First-principles data

Crystal, Symmetry, Theory, Result
Sr₄FeMoO₈, "C2/m, #12", r²SCAN+U and HSE06, high-frequency relative permittivity 4.43; ε_ion 22.1; index of refraction 2.11; optical birefringence 0.099; sub-bandgap reflectance 0.127; electronic polarizability volume 24.9 Å³ per formula unit
Sr(BrO₃)₂·H₂O, "C2/c, #15", DFT-HSE06, high-frequency relative permittivity 2.81; index of refraction 1.68; optical birefringence 0.095; sub-bandgap reflectance 0.064; electronic polarizability volume 14.2 Å³ per formula unit
CuFeV₄O₁₂, "C2, #5", r²SCAN+U and HSE06, high-frequency relative permittivity 5.37; ε_ion 6.67; index of refraction 2.32; optical birefringence 0.152; sub-bandgap reflectance 0.158; electronic polarizability volume 33.8 Å³ per formula unit
W₂OF₈, "P1, #1", DFT-HSE06, high-frequency relative permittivity 3.03; index of refraction 1.74; optical birefringence 0.512; sub-bandgap reflectance 0.073; electronic polarizability volume 14.0 Å³ per formula unit